First-principles data

PET-OMat-S (machine-learned potential) predicts that BeMg<sub>2</sub>SeTe<sub>2</sub> (space group Imm2) (-2.4% biaxial strain in the (010) plane) has a volume per atom of 27 Å³/atom. BEEF-vdW gives ordered Sn<sub>0.45</sub>Ge<sub>0.15</sub>Si<sub>0.4</sub> (space group C2) (+2% uniaxial strain along [001]) a volume per atom of 28 Å³/atom. DFT (LDA) predicts that ScPdNS (space group P4/mmm) (on the lattice of ScNiNS) has an electronic density of states near the Fermi level (within about 0.2 eV) of 0.232 states/eV per atom and an average band velocity magnitude at E<sub>F</sub> of 8.914 10⁵ m/s. DFT (r2SCAN) gives Au2Ag2Ga (space group P4/mbm) (-3% uniaxial strain along [110]) an electronic density of states near the Fermi level (within about 0.2 eV) of 0.300 states/eV per atom. GFN1-xTB (tight binding) gives B3AlP3As (space group Pmm2) an elastic Debye temperature θ<sub>D</sub> of 649.9 K. RPA@r²SCAN predicts that MoRhNiAg (space group P4mm) (remark: doubtful: it includes the strain energy of another functional's geometry) has a formation energy per atom of 0.2 eV/atom. N12 gives SO<sub>3</sub> (space group P-42<sub>1</sub>c) (at 1 GPa) a theoretical energy gap of 5.8 eV. r²SCAN+D3(BJ) predicts that C<sub>16</sub>H<sub>11</sub>BrO (space group P2<sub>1</sub>/c) (at 3 GPa) (remark: doubtful: the cell isn't fully relaxed) has a theoretical energy gap of 1.8 eV. DFT (r2SCAN) gives TaW7 (space group Immm) a bulk modulus K of 305 GPa. DFT (r2SCAN) gives CdPb3S3Se (space group R3m) a volume per atom of 26 Å³/atom. DFT (r2SCAN) predicts that BaCa<sub>2</sub>Zn<sub>11</sub> (space group Immm) has a lattice parameter a of 4.456 Å, a lattice parameter b of 8.873 Å, a cell length c of 13.40 Å, a density of 5.872 g/cm3, a mean nearest-neighbour distance of 2.707 Å and a minimum first-shell distance around Zn of 2.561 Å. r²SCAN+D3(BJ) predicts that C12Cl8N4S2 (space group C2/m) has a formation energy per atom of 0.2 eV/atom.